the Zr adatom on Si/Zr-terminated CuAl2-type Zr2Si(211), ideal cut, lowest-energy termination
functional: RPBE
remark: the same calculation in r2SCAN missed its lab check on pure metals' adatoms; a lower path may exist; uses lower magnetic states in which it wasn't relaxed; this ideal face wouldn't be stable in equilibrium
migration barrier (across [-111]): 1.65 eV
activation energy of diffusion, formation plus migration (across [-111], stoichiometric crystal at 300 °C): 2.61 eV

cubic Al₂La intermetallic (space group Fd3̄m), native Al interstitial (Alᵢ)
functional: DFT-PBEsol
remark: the same calculation in r2SCAN missed its lab check on diffusion in compounds
migration barrier: 0.14 eV
activation energy of diffusion, formation plus migration (stoichiometric crystal at 300 °C): 3.42 eV

gallium nitride (GaN), V_Ga-mediated B_Ga diffusion, path: the lowest for long-range travel, charge -3
functional: DFT-PBEsol
remark: not checked against measurements
migration barrier: 2.21 eV

molybdenum (Mo), V_Mo-mediated Zn_Mo diffusion, path: the lowest for long-range travel
functional: DFT-r2SCAN
migration barrier: 1.54 eV

monoclinic CuAl intermetallic (space group C2/m), Cu vacancy (V_Cu), cell_angle_beta 125
functional: DFT-PBEsol
remark: the same calculation in r2SCAN missed its lab check on diffusion in compounds; the path runs obliquely to this direction
migration barrier (along c): 1.33 eV
activation energy of diffusion, formation plus migration (along c, stoichiometric crystal at 300 °C): 1.71 eV

the Zr vacancy on Si/Zr-terminated C49 ZrSi2(001), ideal cut
functional: DFT-PBEsol
remark: the same calculation in r2SCAN missed its lab check on pure metals' adatoms; its lowest form is Si vacancy plus Si on Zr's site; a lower path may exist; a lower form of the defect may exist; may not be converged with the cell's size; this ideal face wouldn't be stable in equilibrium
migration barrier (along [100]): 2.21 eV
activation energy of diffusion, formation plus migration (along [100], stoichiometric crystal at 300 °C): 2.89 eV
migration barrier counted from the lowest metastable state on its path (along [100]): 2.08 eV
saddle-point energy relative to the unreconstructed defect (along [100]): 1.91 eV

titanium nitride (TiN), V_Ti-mediated Cu_Ti diffusion, path: the lowest for long-range travel
functional: DFT-PBEsol
remark: not checked against measurements
migration barrier: 3.01 eV

bixbyite indium(III) oxide, V_O-mediated S_O diffusion, path: the lowest for long-range travel, charge +2
functional: DFT-HSE06
remark: not checked against measurements
migration barrier: 2.42 eV

diffusion of the Ni_i defect along the Σ = 5 (310)[001] symmetric tilt CSL boundary in NiAl of the CsCl structure type
functional: RPBE
remark: not checked against measurements; may depend on the cell's width
migration barrier (along [1-30]): 1.93 eV
migration barrier in the easiest direction minus the bulk's: 1.02 eV
migration barrier in the easiest direction minus the bulk's, plus the segregation energy: -2.30 eV

aluminum nitride (AlN), migration of the S interstitial, path: the lowest for long-range travel within one plane, charge -2
functional: DFT-PBEsol
remark: depends on the cell's size; not checked against measurements
migration barrier: 1.13 eV

cubic tantalum carbide (TaC) (space group Fm3̄m), Si diffusing by the vacancy mechanism, substitutional on the C site, paired with V_C
functional: optB86b-vdW on r²SCAN geometries
remark: not checked against measurements; activation energies built on it missed their lab check
migration barrier (in all three dimensions): 3.30 eV
top of the highest hop in which the guest moves (above the lowest guest-vacancy pair): 3.30 eV

β-gallium(III) oxide (space group C2/m), V_O-mediated N_O diffusion, path: the lowest for long-range travel along one line, charge +1
functional: DFT-r2SCAN
remark: not checked against measurements
migration barrier: 2.35 eV

monoclinic Al₈Mo₃ intermetallic (space group C2/m), complex of one Al atom on an Mo site and one Mo vacancy, cell_angle_beta 101
functional: DFT-PBEsol
remark: the same calculation in r2SCAN missed its lab check on diffusion in compounds; a lower path may exist
migration barrier (along a): 5.32 eV
activation energy of diffusion, formation plus migration (along a, stoichiometric crystal at 300 °C): 8.54 eV
migration barrier counted from the lowest metastable state on its path (along a): 4.75 eV
migration barrier (along b): 3.90 eV
activation energy of diffusion, formation plus migration (along b, stoichiometric crystal at 300 °C): 7.12 eV
migration barrier counted from the lowest metastable state on its path (along b): 3.21 eV

W adatom on Si-terminated W5Si3-type W5Si3(100), most stable termination, unreconstructed
functional: DFT-PBEsol
remark: the same calculation in r2SCAN missed its lab check on pure metals' adatoms
migration barrier (along [001]): 1.57 eV
activation energy of diffusion, formation plus migration (along [001], stoichiometric crystal at 300 °C): 2.37 eV

trigonal ditantalum nitride (Ta₂N) (space group P3̄1m), Au diffusing by the vacancy mechanism, substitutional on the Ta site, paired with V_Ta
functional: PBEsol on r²SCAN geometries
remark: not checked against measurements; activation energies built on it missed their lab check
migration barrier (within the (001) plane): 4.13 eV
upper bound on the migration barrier (in all three dimensions): 4.18 eV
top of the highest hop in which the guest moves (above the lowest guest-vacancy pair): 2.06 eV

V_Si at the Nb/Si-terminated C40 NbSi₂(112̄0) surface, most stable termination, unreconstructed
functional: DFT-r2SCAN
remark: this method missed its lab check on pure metals' adatoms; its lowest form is Si vacancy plus Si on Nb's site plus Nb on Si's site; this ideal face wouldn't be stable in equilibrium
migration barrier (along [001]): 1.86 eV
activation energy of diffusion, formation plus migration (along [001], stoichiometric crystal at 300 °C): 3.05 eV
migration barrier counted from the lowest metastable state on its path (along [001]): 1.54 eV

vanadium adatom on the silicon-terminated (101̄1) face of C40-phase VSi₂, lowest-energy displacement pattern found for the top atoms in the termination's own unit cell
functional: RPBE
remark: the same calculation in r2SCAN missed its lab check on pure metals' adatoms; its lowest form is V on Si's site plus Si adatom; a lower path may exist; uses lower magnetic states in which it wasn't relaxed; this form of the face wouldn't be stable in equilibrium
migration barrier (along [010]): 1.16 eV
activation energy of diffusion, formation plus migration (along [010], stoichiometric crystal at 300 °C): 2.21 eV
migration barrier counted from the lowest metastable state on its path (along [010]): 1.15 eV
migration barrier (across [010]): 1.29 eV
activation energy of diffusion, formation plus migration (across [010], stoichiometric crystal at 300 °C): 2.34 eV
migration barrier counted from the lowest metastable state on its path (across [010]): 1.29 eV

adsorbed Ir atom on fcc-Ir(311), surface reconstruction not considered
functional: RPBE
remark: the same calculation in r2SCAN missed its lab check
migration barrier (along [0-11]): 0.91 eV
activation energy of diffusion, formation plus migration (along [0-11]): 1.38 eV
migration barrier (across [0-11]): 1.42 eV
activation energy of diffusion, formation plus migration (across [0-11]): 1.89 eV

tetragonal tungsten disilicide (WSi₂) (space group I4/mmm), Ta diffusing by the vacancy mechanism, substitutional on the W site, paired with V_W
functional: DFT-r2SCAN
remark: not checked against measurements; a structure wasn't relaxed in its final electronic state; an upper bound; activation energies built on it missed their lab check
migration barrier (within the (001) plane): 7.21 eV
upper bound on the migration barrier (in all three dimensions): 9.86 eV
top of the highest hop in which the guest moves (above the lowest guest-vacancy pair): 6.70 eV

monoclinic IGZO (InGaZnO₄) (space group P2/m), migration of the N interstitial, with its cations ordered, path: the lowest for long-range travel along one line, charge +3
functional: DFT-HSE06
remark: not checked against measurements
migration barrier: 1.10 eV

theta-aluminum oxide, migration of the Ga interstitial, path: the lowest for long-range travel along one line, charge +1
functional: DFT-r2SCAN
remark: not checked against measurements
migration barrier: 0.58 eV

the Ru vacancy on Al/Ru-terminated Os2Al3-type Ru2Al3(112), ideal cut, lowest-energy termination
functional: RPBE
remark: the same calculation in r2SCAN missed its lab check on pure metals' adatoms; this ideal face wouldn't be stable in equilibrium; uses lower magnetic states in which it wasn't relaxed
migration barrier (along [-110]): 2.02 eV

A-lanthana, migration of the Co interstitial, path: the lowest for long-range travel within one plane, charge 0
functional: DFT-PBEsol
remark: not checked against measurements
migration barrier: 0.59 eV

diffusion of the Sc self-interstitial along the coincidence interface of Al3Sc(111) with N-terminated TiN(111), 1:4 lattice match, 0° rotation, strains of -3.4% and -3.4% in TiN
functional: DFT-r2SCAN
remark: this method missed its lab check; an idealized interface; the defect's lowest form includes an antisite, and might come apart; a path might leave an antisite behind
migration barrier (along [10-1]): 2.64 eV
migration barrier (along [-12-1]): 2.64 eV
migration barrier in the easiest direction minus the bulk's: 1.84 eV
migration barrier in the easiest direction minus the bulk's, plus the segregation energy: -0.22 eV

monoclinic hafnia (space group P2₁/c), migration of the K interstitial, path: the lowest for long-range travel along one line, charge +1
functional: DFT-PBEsol
remark: not checked against measurements
migration barrier: 2.13 eV

4H-silicon carbide (space group P6₃mc), V_C-mediated N_C diffusion, path: the lowest for long-range travel within one plane, charge +2
functional: DFT-r2SCAN
remark: the pair may not be bound; not checked against measurements
migration barrier: 4.36 eV

hexagonal tungsten carbide (WC) (space group P6̄m2), Mn diffusing by the vacancy mechanism, substitutional on the C site, paired with V_C
functional: DFT-r2SCAN
remark: not checked against measurements; activation energies built on it missed their lab check
migration barrier (within the (001) plane): 3.58 eV
upper bound on the migration barrier (in all three dimensions): 5.17 eV

hexagonal niobium nitride (NbN) (space group P6̄m2), Cu diffusing by the vacancy mechanism, substitutional on the N site, paired with V_N
functional: optB86b-vdW on r²SCAN geometries
remark: not checked against measurements; activation energies built on it missed their lab check
migration barrier (within the (001) plane): 2.58 eV
upper bound on the migration barrier (in all three dimensions): 5.12 eV
top of the highest hop in which the guest moves (above the lowest guest-vacancy pair): 0.65 eV

W self-adatom on the (321) face of BCC W, extended 144-site supercell, bulk-truncated surface
functional: RPBE
remark: the same calculation in r2SCAN missed its lab check; a lower path may exist
migration barrier (across [-111]): 2.14 eV

diffusion of the Si vacancy in bulk fluorite NiSi2
functional: RPBE
remark: not checked against measurements
migration barrier: 1.20 eV

Nb2N (space group P-31m), Ru migration by the vacancy mechanism, on Nb's site, paired with a vacancy of Nb
functional: HSE06 on r²SCAN geometries
remark: not checked against measurements; a structure wasn't relaxed in its final electronic state; a hybrid on so coarse a k-mesh is unreliable in a metal; activation energies built on it missed their lab check
migration barrier (within the (001) plane): 2.97 eV

diffusion of the interstitial H along the Σ5 (210)[001] symmetric tilt grain boundary in diamond-cubic Si, in the +1 charge state
functional: DFT-PBEsol
remark: not checked against measurements; no finite-size charge correction
migration barrier (along [001]): 0.47 eV
migration barrier (along [1-20]): 0.56 eV
migration barrier in the easiest direction minus the bulk's: 0.16 eV